- dissociation of adsorbed SiH2Cl2 into adsorbed SiHCl2 and an adsorbed H atom on Si-terminated MnP-type RhSi(011) (axes b < a < c): harmonic transition-state theory on rev-vdW-DF2 (remark: this method missed its lab check on barriers) lg(k_fwd/s⁻¹) at 200 °C 12.0, lg(k_fwd/s⁻¹) at 300 °C 11.9, lg(k_fwd/s⁻¹) at 400 °C 11.9, log₁₀(k_−1/s⁻¹), reverse step, per site with θ = 1 for each reacting adsorbate, T = 300 °C 1.8, reactive sticking coefficient at 300 °C (log10) -0.3
- bond cleavage in Ta(NH3)Br* yielding Ta(NH3)* + Br* on ε-TaN(10-11) terminated by N atoms: harmonic transition-state theory on rev-vdW-DF2 (remark: this method missed its lab check on barriers) lg(k_fwd/s⁻¹) at 200 °C 10.1, lg(k_fwd/s⁻¹) at 300 °C 10.7, lg(k_fwd/s⁻¹) at 400 °C 11.0, log₁₀(k_−1/s⁻¹), reverse step, per site with θ = 1 for each reacting adsorbate, T = 300 °C 10.5
- the reaction TiCp2* → Ti(cyclo[CCHCHCHCH])(Cp)* + H* on N/Ti-terminated TiN(100): harmonic transition-state theory on RPBE//rev-vdW-DF2 lg(k_fwd/s⁻¹) at 200 °C 6.7, lg(k_fwd/s⁻¹) at 300 °C 7.8, lg(k_fwd/s⁻¹) at 400 °C 8.5, log₁₀(k_−1/s⁻¹), reverse step, per site with θ = 1 for each reacting adsorbate, T = 300 °C 7.9
- elementary step TiCl4* + SiI3* → TiCl3* + SiClI3* on Si-terminated C54-TiSi2(111): harmonic transition-state theory on RPBE//rev-vdW-DF2 (remark: further bonds break past the saddle) log10 of the forward rate constant in site⁻¹ s⁻¹ at 200 °C and unit coverages 2.9, log10 of the forward rate constant in site⁻¹ s⁻¹ at 300 °C and unit coverages 4.6, log10 of the forward rate constant in site⁻¹ s⁻¹ at 400 °C and unit coverages 5.8, log₁₀(k_−1/s⁻¹), reverse step, per site with θ = 1 for each reacting adsorbate, T = 300 °C 7.0
- reaction Co(Me-amd)* → Co* + Me-amd* on Si-terminated CoSi2(111), Me-amd: N,N'-dimethylacetamidinate: harmonic transition-state theory on r2SCAN+rVV10//rev-vdW-DF2 (remark: the same calculation in rev-vdW-DF2 missed its lab check on barriers; no saddle was found on the path) lg(k_fwd/s⁻¹) at 200 °C 4.0, lg(k_fwd/s⁻¹) at 300 °C 5.5, lg(k_fwd/s⁻¹) at 400 °C 6.7, log₁₀(k_−1/s⁻¹), reverse step, per site with θ = 1 for each reacting adsorbate, T = 300 °C 5.4
- cyclo[C(CCH)CCHCHCH]* → cyclo[C(CC)CCHCHCH]* + H* on Al/Ir-terminated IrAl(110): harmonic transition-state theory on r2SCAN+rVV10//rev-vdW-DF2 (remark: the same calculation in rev-vdW-DF2 missed its lab check on barriers) lg(k_fwd/s⁻¹) at 200 °C 0.1, lg(k_fwd/s⁻¹) at 300 °C 2.4, lg(k_fwd/s⁻¹) at 400 °C 4.1, log₁₀(k_−1/s⁻¹), reverse step, per site with θ = 1 for each reacting adsorbate, T = 300 °C 3.5
- the reaction cyclo[C(CH2CH3)CH2CH2CH2CH]* → cyclo[C(CH2CH3)CH2CH2CHCH]* + H* on Co(0001): harmonic transition-state theory on optB88-vdW//rev-vdW-DF2 (remark: the same calculation in rev-vdW-DF2 missed its lab check on barriers) lg(k_fwd/s⁻¹) at 200 °C 9.5, lg(k_fwd/s⁻¹) at 300 °C 10.1, lg(k_fwd/s⁻¹) at 400 °C 10.6, log₁₀(k_−1/s⁻¹), reverse step, per site with θ = 1 for each reacting adsorbate, T = 300 °C 8.1, reactive sticking coefficient at 300 °C (log10) 0.0
- CH3OH* + Cl* → CH3O* + HCl* step on the (111) surface of Mo: harmonic transition-state theory on optB88-vdW//rev-vdW-DF2 (remark: the same calculation in rev-vdW-DF2 missed its lab check on barriers; freeing the products takes more than this barrier; a lower minimum lies just before the saddle; no saddle was found on the path; a reactant or product has no intact minimum) log10 of the forward rate constant in site⁻¹ s⁻¹ at 200 °C and unit coverages 1.5, log10 of the forward rate constant in site⁻¹ s⁻¹ at 300 °C and unit coverages 3.8, log10 of the forward rate constant in site⁻¹ s⁻¹ at 400 °C and unit coverages 5.5
- reaction Ru(C6H6)(chd)* → Ru(cyclo[CCHCHCHCHCH])(chd)* + H* on Ru(10-11), chd: 1,3-cyclohexadiene: harmonic transition-state theory on rev-vdW-DF2 (remark: this method missed its lab check on barriers) lg(k_fwd/s⁻¹) at 200 °C 9.6, lg(k_fwd/s⁻¹) at 300 °C 10.3, lg(k_fwd/s⁻¹) at 400 °C 10.8, log₁₀(k_−1/s⁻¹), reverse step, per site with θ = 1 for each reacting adsorbate, T = 300 °C -18.3, reactive sticking coefficient at 300 °C (log10) 0.0
- CH3CH2CH2* → CH3CH2CH* + H* on Pt(111): harmonic transition-state theory on RPBE//rev-vdW-DF2 lg(k_fwd/s⁻¹) at 200 °C 5.8, lg(k_fwd/s⁻¹) at 300 °C 7.1, lg(k_fwd/s⁻¹) at 400 °C 7.9, log₁₀(k_−1/s⁻¹), reverse step, per site with θ = 1 for each reacting adsorbate, T = 300 °C 6.9
- formation of CHC* and CH* from CHCHC* on the Co/Si-terminated (100) facet of CoSi already carrying 16.2 Si adatoms per nm², 1.17 nm² of surface per periodic cell: harmonic transition-state theory on RPBE//rev-vdW-DF2 (remark: the surface itself rearranges; the layer rearranges into a lower form than its reference; the layer is metastable; only an estimate, as no saddle converged) lg(k_fwd/s⁻¹) at 200 °C -3.3, lg(k_fwd/s⁻¹) at 300 °C -0.4, lg(k_fwd/s⁻¹) at 400 °C 1.6, log₁₀(k_−1/s⁻¹), reverse step, per site with θ = 1 for each reacting adsorbate, T = 300 °C -5.7
- reaction Ni(tmeda)* → Ni(CH3N(CH3)CH2CHN(CH3)CH3)* + H* on Ni-terminated δ-Ni2Si(100) (axes b < a < c), tmeda: tetramethylethylenediamine: harmonic transition-state theory on r2SCAN+rVV10//rev-vdW-DF2 (remark: the same calculation in rev-vdW-DF2 missed its lab check on barriers; the barrier may be too low, as DFT didn't follow the whole path) lg(k_fwd/s⁻¹) at 200 °C 2.8, lg(k_fwd/s⁻¹) at 300 °C 4.6, lg(k_fwd/s⁻¹) at 400 °C 5.9, log₁₀(k_−1/s⁻¹), reverse step, per site with θ = 1 for each reacting adsorbate, T = 300 °C 5.7